Computed values

When O vacancy with added N near the amorphous SiO₂/amorphous InGaZnO₄ interface (in the amorphous InGaZnO₄, 1.2 Å away from interface 2) is calculated with hybrid DFT (HSE06) (remark: one site in one model; includes a wider rearrangement of the stack; a lower structure may be missing; not checked against measurements), the passivation energy with respect to molecular N₂ for EF at midgap of amorphous InGaZnO₄ (exothermic < 0) is 2.87 eV and the reaction energy for passivating the defect with NH₃ and liberating 3/2 H₂, Fermi level at the middle of the amorphous InGaZnO₄ band gap (exothermic negative) is 3.98 eV.